Calculated properties

r²SCAN+rVV10 run on GeCl4 on Ru(0001) with every fcc hollow filled by H, 0.99 intact molecules per nm² finished: net charge of the adsorbed species by Bader partitioning = -0.02 e, Δφ upon adsorption = -0.09 eV
r²SCAN+rVV10 run on TMA on the clean Rh(111) surface, 1.01 intact molecules per nm² finished: net charge of the adsorbed species by Bader partitioning = 0.81 e, Δφ upon adsorption = -0.66 eV